Simulation summary

rearranged bare C54-TiSi$_{2}$(001) carrying 23.0 adsorbed O per nm² (1.57 nm² cell) was studied in r²SCAN+rVV10 (remark: a rebuilt layer, which a real surface needn't reach), where its number of cleaved back bonds in the supercell equals 67.
HCl-dosed hydroxylated m-ZrO$_{2}$(001), 7.5 bridging OH/nm² before dosing and 5.6 HCl/nm² adsorbed (1.07 nm² cell) was studied in r²SCAN+rVV10 (remark: a rebuilt layer, which a real surface needn't reach), where its number of cleaved back bonds in the supercell equals 4.
α-quartz SiO2(10-10) with 7.6 vicinal silanols per nm², after adsorbing 4.6 HF per nm² (1.31 nm² cell) was studied in r²SCAN+rVV10, where its number of cleaved back bonds in the supercell equals 0.
Within r²SCAN+rVV10, hydroxylated, reconstructed tetragonal SrTiO$_{3}$(001) with a SrO termination, twofold Sr-bridging OH and lattice OH, following replacement of 6.6 OH per nm² by Br (1.21 nm² cell) (remark: a rebuilt layer, which a real surface needn't reach) is found to have a number of cleaved back bonds in the supercell of 8.